{"compound": "TlHfS2Cl", "space_group": "P2_1/m, No. 11", "method": "revTPSS", "computed minimum direct band gap [eV]": 1.489}
{"compound": "HfCoSi", "space_group": "Pnma, No. 62", "method": "PBEsol", "computed electronic band gap [eV]": 0.0}
{"compound": "MnCu3Te4", "space_group": "P-43m, No. 215", "system": "neutral copper vacancy, 32-atom cell", "method": "HSE06", "total spin magnetic moment of the cell [μ_B]": 10.11, "largest atomic spin magnetic moment [μ_B]": 4.044}
{"compound": "InSn3", "space_group": "P63/mmc", "system": "(0001) surface, 10.9 Å film", "method": "optPBE-vdW", "remark": "doubtful: it includes the strain energy of another functional's geometry", "surface formation energy [J m-2]": 0.3}
{"compound": "AuSn5P4", "space_group": "I4/mmm", "system": "(110) surface, 11.1 Å film", "method": "BEEF-vdW", "N(E) within ~0.2 eV of EF [states/eV per atom]": 0.405}
{"compound": "HfAuIn", "space_group": "F-43m, No. 216", "system": "substitutional cadmium impurity at the gold site, 1 in 16", "method": "PBEsol", "computed largest energy gap near the Fermi level [eV]": 0.312, "computed energy gap between occupied and unoccupied states [eV]": 0.000}
{"compound": "BaSi4O9", "space_group": "P-6c2, No. 188", "method": "DD-RSH-CAM", "computed largest energy gap near the Fermi level [eV]": 8.698, "computed energy gap between occupied and unoccupied states [eV]": 8.698}
{"compound": "SrMg2SnSi", "space_group": "I4mm, No. 107", "method": "PBEsol", "elastic stiffness constant C33 [GPa]": 86.53, "elastic stiffness constant C44 [GPa]": 21.11, "isotropic Poisson ratio (VRH)": 0.280, "longitudinal wave velocity of the polycrystalline aggregate [km/s]": 4.586, "vt (polycrystal) [km/s]": 2.536, "Debye temperature ΘD from the average sound velocity [K]": 288.6}
{"compound": "AgCdGaTe3", "space_group": "Cm, No. 8", "system": "(010) surface, 6.7 Å film", "method": "HISS+SOC", "IP [eV]": 5.7}
{"compound": "CdZn5S6", "space_group": "Cm, No. 8", "system": "neutral sulfur vacancy (site 5 of 6), 24-atom cell", "method": "HSE12", "computed largest energy gap near the Fermi level [eV]": 2.542, "computed energy gap between occupied and unoccupied states [eV]": 2.542}
{"compound": "LiCaSn", "space_group": "P-6m2", "system": "(11-20) surface, 7.3 Å film", "method": "HSE06", "electron work function [eV]": 3.5}
{"compound": "NiSbTe", "space_group": "P2_13, No. 198", "system": "(001) surface, 12.5 Å film", "method": "LDA", "computed electronic band gap [eV]": 0.0}
{"compound": "BaCaCdSb2", "space_group": "Cmc2_1, No. 36", "method": "HSE06", "formation energy from the elements [eV per atom]": -1.0}
{"compound": "Ba2Au4AgSi3", "space_group": "C222, No. 21", "system": "substitutional zinc impurity at the silicon site (5-fold site), 1 in 9", "method": "PET-OMAD-S (machine-learned potential)", "substitution energy [eV]": 0.0}
{"compound": "LaAg2Al3", "space_group": "P6/mmm", "system": "Hf substituting for La, 1 in 9", "method": "r2SCAN-L", "remark": "doubtful: it includes the strain energy of another functional's geometry", "substitution energy [eV]": 2.3}
{"compound": "Cu3NbSe3Te", "space_group": "R3m, No. 160", "system": "substitutional sulfur impurity at the tellurium site, 1 in 4", "method": "mBJ", "computed largest energy gap near the Fermi level [eV]": 1.327, "computed energy gap between occupied and unoccupied states [eV]": 1.327}
{"compound": "Ba3NiO4", "space_group": "R-3c", "system": "N substituting for O (next to 6 Ba), 1 in 16", "method": "r2SCAN+rVV10", "computed largest energy gap near the Fermi level [eV]": 0.798, "computed energy gap between occupied and unoccupied states [eV]": 0.798}
{"compound": "SiO2", "space_group": "I-42d", "system": "Fe substituting for Si, 12.5% Fe", "method": "r2SCAN", "total spin magnetic moment of the cell [μ_B]": 4, "largest atomic spin magnetic moment [μ_B]": 3.096}
{"compound": "PtNi5Al6", "space_group": "Pmmm, No. 47", "system": "neutral platinum antisite on the aluminum site (next to 6 Al and 8 Ni), 24-atom cell", "method": "r2SCAN", "remark": "doubtful: the result may have an error that comes from the set-up or the analysis", "mean radial displacement of the defect's first coordination shell (positive outward) [angstrom]": 0.032}
{"compound": "LaRu2GeP", "space_group": "I4mm, No. 107", "method": "HSE06", "computed electronic band gap [eV]": 0.0}
{"compound": "CaAl2O4", "space_group": "P2_1/m, No. 11", "system": "substitutional carbon impurity at the oxygen site (site 2 of 4), 1 in 32", "method": "HSE06", "lattice parameter a [angstrom]": 5.563, "b-axis lattice constant [angstrom]": 3.787, "unit cell dimension c [angstrom]": 7.066, "average bond length at the dopant site (4 nearest neighbors) [angstrom]": 2.037, "lattice volume change on a per-atom basis [%]": 1.121}
{"compound": "In4PAs3", "space_group": "R-3m, No. 166", "system": "(11-20) surface, 9.9 Å film", "method": "PBEsol", "surface formation energy [J m-2]": 0.7}
{"compound": "Pd5HgAs", "space_group": "P4/mmm", "system": "Cu substituting for Pd (12-fold site), 1 in 20", "method": "r2SCAN", "substitution energy [eV]": 0.4}
{"compound": "RuIr2Co", "space_group": "I-4m2", "system": "Ag substituting for Ir (site 1 of 2), 1 in 16", "method": "PBEsol+DMFT", "long-time d-shell moment in the paramagnet (maximum over sites) [μ_B]": 0.436, "largest instantaneous d-shell moment m_inst [μ_B]": 1.567}
{"compound": "Ta3MoS6Se2", "space_group": "Imm2, No. 44", "system": "neutral nitrogen interstitial, 24-atom cell", "method": "r2SCAN+D3(BJ)", "greatest distance moved by any host atom [angstrom]": 0.793}
{"compound": "CrAl3", "system": "thin film exposing the (0001) face, about 9 Å thick, with In for the outermost Al", "method": "PBEsol+SOC", "magnetization M [Bohr magnetons per atom]": 0.5}
{"compound": "HfTiMoPd", "space_group": "P4mm, No. 99", "system": "(110) surface, 9.1 Å film", "method": "r2SCAN", "avg. NN distance rNN [angstrom]": 2.644, "slab thickness between the outermost nuclei [angstrom]": 6.918, "minimum distance between any two atoms [angstrom]": 2.570}
{"compound": "Ta11W", "space_group": "Cmmm, No. 65", "method": "r2SCAN", "volume per atom [Å³/atom]": 18}
{"compound": "Zr5RuCo4", "space_group": "P4/mmm, No. 123", "method": "PBEsol+SOC", "magnetization M [Bohr magnetons per atom]": 0.3}
{"compound": "PdNiIn3", "space_group": "P-3m1, No. 164", "system": "(11-20) surface, 4.4 Å film", "method": "LDA", "remark": "doubtful", "N(E) within ~0.2 eV of EF [states/eV per atom]": 0.536}
{"compound": "La6AgGa", "space_group": "I4/mmm", "system": "(100) surface, 13.3 Å film", "method": "HSE06", "electron work function [eV]": 2.9}
{"compound": "HfTi5V2N4", "space_group": "Pm, No. 6", "method": "PBEsol", "formation energy from the elements [eV per atom]": -1.3}